Calculated properties

We ran VASP (PBEsol) on a crystal of GaSe grown at anion share 1 and a temperature of 650 °C, with phosphorus doping of 10^18.25 per cm³ and found that its log10 of the free hole concentration p in cm⁻³ is 17.82, its log10 of the compensating charge density in cm⁻³ is 15.42 and its chemical potential excess over saturation is 0.156 eV.
When GaAs, doped with 10^17.2 cm⁻³ Zn, grown at 900 °C with anion share 0.3 is calculated with VASP (PBEsol with hybrid band edges), the log10 of the free hole concentration p in cm⁻³ is 17.17, the log10 of the solid solubility limit in atoms/cm³ is 19.82 and the chemical potential excess over saturation is -1.20 eV.
When GaAs, doped with 10^19 cm⁻³ Be, grown at 875 °C with anion share 0.5 is calculated with VASP (PBEsol with hybrid band edges), the log10 of the free hole concentration p in cm⁻³ is 19.00, the thermal ionisation energy of the acceptor is 0.0202 eV, the log10 of the solid solubility limit in atoms/cm³ is 20.15 and the chemical potential excess over saturation is -0.521 eV.
When 4H-SiC, doped with 10^18.95 cm⁻³ Al, grown at 1900 °C with anion share 1 is calculated with our DFT code (r²SCAN), the log10 of the free hole concentration p in cm⁻³ is 18.21, the log10 of the compensating charge density in cm⁻³ is 12.83 and the chemical potential excess over saturation is -1.18 eV.
When lithium-doped SnSe with a dopant concentration of 10^19 cm⁻³, annealed at 275 °C after growth at 450 °C, an anion share of 1 and a hydrogen partial pressure of 10^−2.5 bar is calculated with VASP (PBEsol with hybrid band edges), the log10 of the free hole concentration p in cm⁻³ is 19.09, the log10 of the compensating charge density in cm⁻³ is 14.52, the log10 of the solid solubility limit in atoms/cm³ is 19.62 and the chemical potential excess over saturation is -0.173 eV.
When Ge, doped with 10^20.22 cm⁻³ Ga, grown at 900 °C is calculated with HSE (25% exact exchange in Si, 33% in Ge) defect energies with mass action, the log10 of the free hole concentration p in cm⁻³ is 20.22 and the chemical potential excess over saturation is -0.381 eV.
When niobium-doped WSe2 with a dopant concentration of 10^20.6 cm⁻³, annealed at 700 °C after growth at 1100 °C, an anion share of 0.6 and a hydrogen partial pressure of 10^0 bar is calculated with our DFT code (r²SCAN), the log10 of the free hole concentration p in cm⁻³ is 20.60, the thermal ionisation energy of the acceptor is 0.0823 eV, the log10 of the solid solubility limit in atoms/cm³ is 21.09 and the chemical potential excess over saturation is -0.329 eV.
We ran VASP (PBEsol) on a crystal of ZnTe grown at anion share 0.95 and a temperature of 1000 °C, with lithium doping of 10^15.87 per cm³ and found that its log10 of the free hole concentration p in cm⁻³ is 19.44, its thermal ionisation energy of the acceptor is 0.0447 eV and its chemical potential excess over saturation is -1.45 eV.
We ran HSE06 defect energies with mass action on WS2, doped with 10^20.67 cm⁻³ Nb, grown at 1100 °C with anion share 0.9 and found that its log10 of the free hole concentration p in cm⁻³ is 20.67 and its chemical potential excess over saturation is -0.0128 eV.
When Si, doped with 10^20.16 cm⁻³ Ga and 10^20.1 cm⁻³ Sn, grown at 900 °C is calculated with VASP (PBEsol with hybrid band edges), the log10 of the free hole concentration p in cm⁻³ is 20.16 and the chemical potential excess over saturation is 0.332 eV.
We ran our DFT code (r²SCAN) on a crystal of SnS grown at anion share 1 and a temperature of 420 °C, with sodium doping of 10^19.3 per cm³ and found that its log10 of the free hole concentration p in cm⁻³ is 19.88, its thermal ionisation energy of the acceptor is 0.00141 eV, its log10 of the compensating charge density in cm⁻³ is 12.37 and its chemical potential excess over saturation is -0.260 eV.
We ran VASP (PBEsol with hybrid band edges) on CuI, doped with 10^17 cm⁻³ Zn, grown at 350 °C with anion share 1 and found that its log10 of the free hole concentration p in cm⁻³ is 19.48 and its thermal ionisation energy of the acceptor is 0.150 eV.
We ran VASP (PBEsol with hybrid band edges) on a diamond (C) crystal grown at a temperature of 1700 °C with 10^17.3 boron atoms per cubic centimeter and found that its log10 of the free hole concentration p in cm⁻³ is 15.14, its log10 of the solid solubility limit in atoms/cm³ is 19.76 and its chemical potential excess over saturation is -1.78 eV.
We ran HSE (25% exact exchange, 33% in cubic BN) defect energies in mass action on a crystal of BP grown at anion share 0.5 and a temperature of 1100 °C, with beryllium doping of 10^17 per cm³ and found that its log10 of the free hole concentration p in cm⁻³ is 16.92 and its chemical potential excess over saturation is -0.750 eV.
When a crystal of GaAs grown at anion share 0.7 and a temperature of 480 °C, with beryllium doping of 10^19.35 per cm³ is calculated with our DFT code (r²SCAN), the log10 of the free hole concentration p in cm⁻³ is 19.35, the thermal ionisation energy of the acceptor is 0.0202 eV and the chemical potential excess over saturation is -0.265 eV.
When Ga-doped Si (10^18.9 cm⁻³) grown at 1000 °C is calculated with VASP (PBEsol with hybrid band edges), the log10 of the free hole concentration p in cm⁻³ is 18.90 and the log10 of the compensating charge density in cm⁻³ is 12.84.